{"formula": "TlCoNbS3", "sg": "P21/m", "xc": "r2SCAN shifted to the HSE06 gap", "refractive index in the long-wavelength limit": 3.63, "high-frequency dielectric constant": 13.2, "refractive index n (λ = 589 nm)": 3.67, "birefringence in the long-wavelength limit": 0.672, "Δn at 589 nm": 0.777, "energy at which direct absorption first reaches 1 per micrometre [eV]": 1.02}
{"formula": "Ba2N2Te", "sg": "C2/c", "xc": "r2SCAN+rVV10 shifted to the HSE06 gap", "refractive index in the long-wavelength limit": 2.61, "high-frequency dielectric constant": 6.83, "refractive index n (λ = 589 nm)": 2.59, "birefringence in the long-wavelength limit": 0.585, "Δn at 589 nm": 0.767, "energy at which direct absorption first reaches 1 per micrometre [eV]": 1.41}